Within GGA-PBEsol, Zr$_{2}$Ta$_{3}$Si$_{4}$ in No. 14 is found to have a bulk modulus of 191 GPa.
Within GGA-PBEsol, La4Bi2AsN2 in C2/m is found to have a bulk modulus of 37 GPa.
Within GGA-PBEsol, Nb$_{7}$Ru in No. 139 is found to have a bulk modulus of 203 GPa.
Sc$_{3}$GaO in No. 63 was studied in GGA-PBEsol, where its bulk modulus equals 108 GPa.
Within HSE06 hybrid DFT, Ta$_{4}$CrW$_{3}$N$_{4}$ in No. 107 is found to have a bulk modulus of 344 GPa.
Within r²SCAN+D3(BJ), Zr$_{2}$SeS$_{3}$ in No. 6 is found to have a bulk modulus of 36 GPa.
MgRuCoSi in No. 216 was studied in PET-OMat-S (machine-learned potential), where its bulk modulus equals 177 GPa.
Within PET-OMat-S (machine-learned potential), Ni$_{8}$In in No. 139 is found to have a bulk modulus of 178 GPa.